DFT results

cobalt substituted on the Al sublattice at the symmetric (112)[1-10] tilt grain boundary in θ-CuAl2, solute coverage of 1.21 nm⁻²; PBEsol (remark: not checked against measurements; may include another fault beside the boundary; a lower structure may exist; a lower, rearranged form isn't counted); minimum E_seg with respect to an equivalent bulk CuAl2 site (negative if bound) -1.36 eV